* tetragonal SnPt6Mg [No. 123]: HISS density of states within about 0.4 eV of the Fermi energy 0.470 states/eV per atom
* rhombohedral WTa2HfC4 [No. 160]: HSE06 density of states within about 0.4 eV of the Fermi energy 0.243 states/eV per atom
* CrTiTaC3 [Cm]: HSEsol density of states within about 0.4 eV of the Fermi energy 0.110 states/eV per atom, highest spin moment of any atom 2.034 Bohr magnetons
* Cu3AsSe4 [I-42m], V substituting for Cu (site 2 of 2), 6.67% V: r2SCAN density of states within about 0.4 eV of the Fermi energy 0.364 states/eV per atom
* CaLaPdCu [F-43m], Ba substituting for La, 1 in 8: HISS density of states within about 0.4 eV of the Fermi energy 0.532 states/eV per atom
* V3WSe8, sheet: HSE06 density of states within about 0.4 eV of the Fermi energy 0.126 states/eV per atom, spin polarization around the Fermi energy -9.52 %, highest spin moment of any atom 1.355 Bohr magnetons
* monoclinic Hf2Se3 [No. 9], S dopant on a Se site (S_Se) (site 3 of 6), on 1 of 24 sublattice sites: r2SCAN density of states within about 0.4 eV of the Fermi energy 0.418 states/eV per atom
* MnAu2Ga [Pmmm], neutral Au vacancy (site 2 of 2), 32-atom cell: r2SCAN density of states within about 0.4 eV of the Fermi energy 0.362 states/eV per atom, net spin magnetisation per cell 0.041 Bohr magnetons, highest spin moment of any atom 4.278 Bohr magnetons
* T′-CuLa2O4 [No. 139], Ca dopant on a Cu site (Ca_Cu), on 1 of 5 sublattice sites: r2SCAN (remark: doubtful: a missing or small moment may come from starting with too little spin, or none) density of states within about 0.4 eV of the Fermi energy 0.079 states/eV per atom
* trigonal InAg6SrBa [No. 156]: LDA density of states within about 0.4 eV of the Fermi energy 0.428 states/eV per atom
* θ-CuAl2 [No. 140]: OFR2 density of states within about 0.4 eV of the Fermi energy 0.337 states/eV per atom
* monoclinic Ni5Pt3Ge3Si5 [No. 8]: r2SCAN density of states within about 0.4 eV of the Fermi energy 0.302 states/eV per atom